Task: estimate the Stillinger-Weber (force field) result for a (010) slab of orthorhombic Cd₃HgSe₄ [Pmc2₁] (thickness t = 14.9 Å).
Answer: surface energy per unit area 0.57 J/m2

Q: What does DFT-PBEsol give for the (11-20) surface of TiNbNi2Zn2 [P-3m1] (8.5 Å film)?
A: The surface energy per unit area is 2.39 J/m2.

Task: estimate the HISS result for a (001) slab of tetragonal Pb₂SeTe [I4₁/amd] (thickness t = 9.4 Å) (remark: doubtful: it includes the strain energy of another functional's geometry).
Answer: surface energy per unit area 0.25 J/m2

Q: What does SevenNet-0 (machine-learned potential) give for the (100) surface of TiNiGeSi [Pmn21] (7.7 Å film)?
A: The surface energy per unit area is 0.85 J/m2.